Calculated properties

Compound, Space group, Theory, Result
Hf2SnO6, C2/m, r2SCAN+U, ρ 9.29 g/cm3; energy relative to the most stable decomposition products 81 meV atom⁻¹
CrP2Se6, R3, r2SCAN+rVV10, ρ 4.47 g/cm3; energy relative to the most stable decomposition products 22 meV atom⁻¹; energy of cohesion 3.29 eV atom⁻¹; electronic density of states at the Fermi level N(EF) 0.47 per eV per atom